Task: estimate the PBEsol result for a neutral N interstitial (N_i) in tetragonal Sb5Sc8Sn (space group No. 82) (28-atom cell).
Answer: density of states N(E) averaged over approximately E_F ± 0.4 eV 0.811 states/eV per atom

Task: estimate the WC result for a neutral H interstitial in Mg4RhCu3 (space group P4/mmm) (32-atom cell).
Answer: density of states N(E) averaged over approximately E_F ± 0.4 eV 0.374 states/eV per atom

Q: What does GAM give for a neutral vacancy on the Sr sublattice (V_Sr) in cubic Ca3PtSr (space group No. 221) (40-atom cell)?
A: The density of states N(E) averaged over approximately E_F ± 0.4 eV is 0.685 states/eV per atom.

Task: estimate the HSE06+D3(BJ) result for trigonal BrS11Ta6 (space group No. 157) (close pair).
Answer: density of states N(E) averaged over approximately E_F ± 0.4 eV 0.451 states/eV per atom

Task: estimate the MS-B86bl result for CGaTa2 MAX phase.
Answer: density of states N(E) averaged over approximately E_F ± 0.4 eV 0.341 states/eV per atom

Task: estimate the r²SCAN result for neutral Fe on the Pt site (Fe_Pt) in orthorhombic FeMn2Ni7Pt2 (space group No. 65) (24-atom cell).
Answer: density of states N(E) averaged over approximately E_F ± 0.4 eV 0.518 states/eV per atom, near-E_F spin polarization -34.80 %, net spin magnetisation per cell 35.36 Bohr magnetons and maximum local spin moment 3.810 Bohr magnetons

Task: estimate the r²SCAN+rVV10 result for a neutral Ti-on-Ru antisite in Ti2VRuO6 (space group R3) (40-atom cell).
Answer: density of states N(E) averaged over approximately E_F ± 0.4 eV 0.428 states/eV per atom, near-E_F spin polarization 37.60 %, net spin magnetisation per cell 11.91 Bohr magnetons and maximum local spin moment 1.988 Bohr magnetons

Task: estimate the TM result for orthorhombic Ge4Mo2VZr3 (space group No. 38).
Answer: density of states N(E) averaged over approximately E_F ± 0.4 eV 0.588 states/eV per atom and excess enthalpy over a mechanical mixture of P4/mbm V2MoGe2 and P4/mbm Zr2MoGe2 36.85 meV atom⁻¹

Q: What does HSE12s give for rhombohedral C3NSc8 (space group No. 166)?
A: The density of states N(E) averaged over approximately E_F ± 0.4 eV is 0.348 states/eV per atom.

Q: What does HSE06 give for a neutral Nb vacancy in NbPd4 (space group I4/m) (40-atom cell)?
A: The density of states N(E) averaged over approximately E_F ± 0.4 eV is 0.528 states/eV per atom.

Q: What does r²SCAN+SOC give for triclinic NbS4Se4Sn2Ta (space group No. 2)?
A: The density of states N(E) averaged over approximately E_F ± 0.4 eV is 0.342 states/eV per atom.

Q: What does PBEsol give for Fe substituting for Ni in VNi2Al (space group Fm-3m) (1 in 16)?
A: The density of states N(E) averaged over approximately E_F ± 0.4 eV is 1.055 states/eV per atom, the near-E_F spin polarization is 0.95 %, the net spin magnetisation per cell is 0.730 Bohr magnetons and the maximum local spin moment is 0.621 Bohr magnetons.

Q: What does HSE06 give for a neutral vacancy on the Cu sublattice (V_Cu) (16-fold site) in cubic Cu5La (space group No. 216) (24-atom cell)?
A: The density of states N(E) averaged over approximately E_F ± 0.4 eV is 0.369 states/eV per atom.

Task: estimate the r²SCAN+rVV10 result for TaRhNi4 (space group F-43m).
Answer: density of states N(E) averaged over approximately E_F ± 0.4 eV 1.029 states/eV per atom

Q: What does LDA give for orthorhombic AgCu4Ni8Sn3 (space group No. 47)?
A: The density of states N(E) averaged over approximately E_F ± 0.4 eV is 0.491 states/eV per atom.

Task: estimate the r²SCAN result for As-site P (P_As) (3-fold site) in hexagonal As2NiTb2 (space group No. 194) (1 in 12).
Answer: density of states N(E) averaged over approximately E_F ± 0.4 eV 0.485 states/eV per atom, near-E_F spin polarization -41.10 %, net spin magnetisation per cell 72.22 Bohr magnetons and maximum local spin moment 5.982 Bohr magnetons